| formula | symmetry | case | method | result | experimental value |
|---|---|---|---|---|---|
| LaAl | Cmcm | Ga substituting for Al (10-fold site), 1 in 16 | PET-OMat-S (machine-learned potential) | substitution energy E_sub -0.4 eV | - |
| Hf2PSe(11-20) surface | R3m, rhombohedral | 7.2-Å-thick slab | DFT (r2SCAN) | density of states within about 0.2 eV of the Fermi energy 0.506 states/eV per atom | - |
| Mg3Ga2O6 | R3m, rhombohedral | neutral V_Mg defect (site 1 of 3), 33 atoms per supercell | revPBE0 | theoretical largest gap near EF 1.986 eV; theoretical E_LUMO − E_HOMO 0.000 eV; net spin magnetic moment per cell 2 Bohr magnetons; highest spin magnetic moment among all atomic sites 0.667 Bohr magnetons | - |
| Sc8Te11Se | C2 | - | hybrid DFT (HSE06) | atomic volume 30 Å^3/atom | - |
| GdV4Mn3O12 | Im-3, cubic | - | PBEsol+DMFT | largest lasting magnetic moment of any d shell in the paramagnetic regime 3.953 Bohr magnetons; highest instantaneous on-site magnetic moment of the d electrons 4.017 Bohr magnetons | - |
| Ca2CdAsBi(100) surface | Cmc21, orthorhombic | 8.9-Å-thick slab | hybrid DFT (HSE06) | theoretical Eg (direct) 0.589 eV | - |
| Hg6TeSSe4 | Cm, monoclinic | - | DFT (r2SCAN) | theoretical density 7.738 g/cc; average nearest-neighbor distance ⟨dNN⟩ 2.649 Å; a-axis length 7.608 Å; cell length b 13.16 Å; cell parameter along the c axis 7.196 Å; β (conventional cell) 90.00 deg | - |
| CdAs2 | I4122 | Li substituting for Cd, 1 in 8 | DFT-PBEsol | theoretical largest gap near EF 0.496 eV; theoretical E_LUMO − E_HOMO 0.000 eV | undoped CdAs2 (I4122): band gap 1.0 eV (298 K) |
| Ti4MoC5 | R-3m, rhombohedral | - | BEEF-vdW | density of states within about 0.4 eV of the Fermi energy 0.279 states/eV per atom | - |
| YInO3 | P63cm, hexagonal | Mo_In defect, 1 in every 6 substituted | DFT-PBEsol | substitution energy E_sub 1.1 eV | - |
| fluorite-type AuAl2 | - | W_Al defect, 1 in every 16 substituted | DFT (r2SCAN) | a-axis length 6.017 Å; mean dopant-site bond length (CN = 4) 2.603 Å; ΔV_atom/V_atom 0.281 % | - |
| Cd2Zn3S5(100) surface | C2, monoclinic | 4.4-Å-thick slab | HISS | theoretical energy gap 2.9 eV | - |